Ru(0001) with a quarter monolayer of atomic oxygen adsorbed at hcp hollows in a (2×2) arrangement, surface Ru atom (bonded to 9 Ru, and to O of the adsorbate; 1.2 Å below the adsorbate-free surface's top heavy atom) beside intact adsorbed SO2, 0.99 nm⁻² coverage / r²SCAN+rVV10 / shortest bond length Ru-Ru 2.57 Å / longest bond length Ru-Ru 2.73 Å / bond length Ru-O (to the adsorbate) 2.14 Å